First-principles data

amorphous indium-zinc oxide (1:1 In:Zn), In atom (bonded to 6 O; 2.62 Å from the defect) at interstitial H (charge -1; as a hydroxyl; nearest metals Zn at 2.3 Å, In at 2.5 Å, In at 2.6 Å, In at 2.8 Å and In at 2.8 Å)
functional: LAK on r2SCAN geometries
remark: such values missed their lab check, which had only other elements; a learned potential made the glass; metals trap two of the electrons, and in HSE06 such forms are almost never as stable as charge +1; includes a lasting rearrangement of the glass
¹¹⁵In quadrupolar coupling constant C_Q: -193 MHz

amorphous InGaZnO4 of low density (5.24 g/cm³), In atom (bonded to 5 O; 3.73 Å from the defect) at an O vacancy (charge 0; the missing O was bonded to 2 In and 1 Ga; nearest metals In at 1.7 Å, In at 1.8 Å, Ga at 2.2 Å, Ga at 2.9 Å and In at 3.4 Å)
functional: HSE06 on r2SCAN geometries
remark: such values missed their lab check, which had only other elements; a learned potential made the glass
¹¹⁵In quadrupolar coupling constant C_Q: -236 MHz

amorphous indium-gallium oxide (1:1 In:Ga), In atom (bonded to 5 O; 3.84 Å from the defect) at an O vacancy (charge 0; the missing O was bonded to 1 In and 3 Ga; nearest metals In at 1.5 Å, Ga at 1.6 Å, Ga at 2.7 Å, Ga at 2.7 Å and Ga at 3.1 Å)
functional: HSE06 on r2SCAN geometries
remark: such values missed their lab check, which had only other elements; a learned potential made the glass; includes a lasting rearrangement of the glass
¹¹⁵In quadrupolar coupling constant C_Q: -132 MHz

amorphous In-Ga oxide (In:Ga = 2:1), In atom (bonded to 6 O; 3.86 Å from the defect) at an O vacancy holding one H (charge +1; as H on metal; the missing O was bonded to 2 In and 1 Ga; nearest metals In at 1.9 Å, In at 2.1 Å, Ga at 2.6 Å, Ga at 3.1 Å and Ga at 3.3 Å)
functional: r2SCAN
remark: such values missed their lab check, which had only other elements; a learned potential made the glass; the sign means little, as η is near 1
¹¹⁵In quadrupolar coupling constant C_Q: -78 MHz
η$_{Q}$: 0.91

amorphous oxide with a metal composition of In:Ga:Zn = 4:2:3, In atom (bonded to 6 O at 2.08 to 2.34 Å), quenched structure 4, no defects
functional: r2SCAN
remark: such values missed their lab check, which had only other elements; a learned potential made the glass; the sign means little, as η is near 1
¹¹⁵In quadrupolar coupling constant C_Q: 199 MHz
η$_{Q}$: 0.90

amorphous oxide with a metal composition of In:Ga:Zn = 10:1:1, In atom (bonded to 6 O; 3.31 Å from the defect) at an O vacancy (charge +2; the missing O was bonded to 4 In; nearest metals In at 2.1 Å, In at 2.3 Å, In at 2.7 Å, In at 2.9 Å and In at 3.2 Å)
functional: LAK on r2SCAN geometries
remark: such values missed their lab check, which had only other elements; a learned potential made the glass; the sign means little, as η is near 1
¹¹⁵In quadrupolar coupling constant C_Q: 73 MHz

amorphous oxide with a metal composition of In:Ga:Zn = 3:2:1, In atom (neighbours O at 2.02, 2.07, 2.17, 2.22, 2.35 and 2.49 Å; nearest metal In at 3.09 Å; 2.64 Å from the defect) at interstitial H (charge +1; as a hydroxyl; nearest metals Ga at 2.4 Å, In at 2.6 Å, In at 2.9 Å, In at 2.9 Å and In at 3.1 Å)
functional: LAK on r2SCAN geometries
remark: such values missed their lab check, which had only other elements; a learned potential made the glass; includes a lasting rearrangement of the glass; the sign means little, as η is near 1
¹¹⁵In quadrupolar coupling constant C_Q: 363 MHz
η$_{Q}$: 0.97

amorphous In-Ga-Zn oxide (In:Ga:Zn = 3:1:1), In atom (bonded to 5 O; 2.74 Å from the defect) at interstitial H (charge -1; as a hydroxyl; nearest metals In at 2.5 Å, Zn at 2.7 Å, In at 2.7 Å, In at 2.8 Å and Zn at 3.1 Å)
functional: r2SCAN
remark: such values missed their lab check, which had only other elements; a learned potential made the glass; it may ionize in a larger cell; metals trap two of the electrons, and in HSE06 such forms are almost never as stable as charge +1
¹¹⁵In quadrupolar coupling constant C_Q: 186 MHz
η$_{Q}$: 0.57

amorphous indium-zinc oxide (1:3 In:Zn), In atom (bonded to 5 O; 2.59 Å from the defect) at interstitial H (charge +1; as a hydroxyl; nearest metals Zn at 2.1 Å, Zn at 2.4 Å, In at 2.6 Å, In at 2.7 Å and Zn at 2.7 Å)
functional: LAK on r2SCAN geometries
remark: such values missed their lab check, which had only other elements; a learned potential made the glass; includes a lasting rearrangement of the glass
¹¹⁵In quadrupolar coupling constant C_Q: -179 MHz

amorphous oxide with a metal composition of In:Ga:Zn = 3:1:2, In atom (bonded to 5 O; 3.65 Å from the defect) at interstitial H (charge -1; as a hydroxyl; nearest metals Ga at 2.4 Å, In at 2.6 Å, In at 2.7 Å, Zn at 3.3 Å and In at 3.6 Å)
functional: HSE06 on r2SCAN geometries
remark: such values missed their lab check, which had only other elements; a learned potential made the glass; it may ionize in a larger cell; metals trap two of the electrons, and in HSE06 such forms are almost never as stable as charge +1
¹¹⁵In quadrupolar coupling constant C_Q: 191 MHz

amorphous oxide with a metal composition of In:Ga:Zn = 4:1:1, In atom (bonded to 5 O at 2.02 to 2.29 Å), quenched structure 1, no defects
functional: r2SCAN
remark: such values missed their lab check, which had only other elements; a learned potential made the glass
¹¹⁵In quadrupolar coupling constant C_Q: -242 MHz
η$_{Q}$: 0.85

amorphous In-Ga-Zn oxide (In:Ga:Zn = 2:1:2), In atom (bonded to 6 O; to 5 O without the defect; 2.87 Å from the defect) at interstitial H (charge -1; as a hydroxyl; nearest metals Zn at 2.4 Å, In at 2.5 Å, Zn at 2.7 Å, Zn at 2.7 Å and In at 2.9 Å)
functional: LAK on r2SCAN geometries
remark: such values missed their lab check, which had only other elements; a learned potential made the glass; metals trap two of the electrons, and in HSE06 such forms are almost never as stable as charge +1; includes a lasting rearrangement of the glass; the sign means little, as η is near 1
¹¹⁵In quadrupolar coupling constant C_Q: -237 MHz

In$_{2}$O$_{3}$ (amorphous), In atom (neighbours O at 2.12, 2.15, 2.30, 2.33, 2.39 and 2.54 Å; H at 1.84 Å; nearest metal In at 3.14 Å; 1.84 Å from the defect) at an O vacancy holding two H (charge 0; as two H on metals; the missing O was bonded to 4 In; nearest metals In at 2.0 Å, In at 2.2 Å, In at 2.3 Å, In at 2.6 Å and In at 3.7 Å)
functional: LAK on r2SCAN geometries
remark: such values missed their lab check, which had only other elements; a learned potential made the glass
¹¹⁵In quadrupolar coupling constant C_Q: 228 MHz
η$_{Q}$: 0.86

amorphous indium-gallium oxide (1:5 In:Ga), In atom (bonded to 6 O at 2.05 to 2.54 Å), quenched structure 2, no defects
functional: HSE06 on r2SCAN geometries
remark: such values missed their lab check, which had only other elements; a learned potential made the glass
¹¹⁵In quadrupolar coupling constant C_Q: -266 MHz

amorphous In-Ga-Zn oxide (In:Ga:Zn = 2:2:1), In atom (bonded to 6 O at 2.12 to 2.33 Å), defect-free, quenched sample 2
functional: r2SCAN with semicore states
remark: such values missed their lab check, which had only other elements; a learned potential made the glass; the sign means little, as η is near 1
¹¹⁵In quadrupolar coupling constant C_Q: 152 MHz

amorphous oxide with a metal composition of In:Ga:Zn = 2:1:1, In atom (bonded to 5 O; 2.99 Å from the defect) at interstitial H (charge -1; as a hydroxyl; nearest metals Zn at 2.4 Å, Zn at 2.5 Å, In at 2.6 Å, In at 2.8 Å and In at 3.0 Å)
functional: LAK on r2SCAN geometries
remark: such values missed their lab check, which had only other elements; a learned potential made the glass; metals trap two of the electrons, and in HSE06 such forms are almost never as stable as charge +1
¹¹⁵In quadrupolar coupling constant C_Q: -118 MHz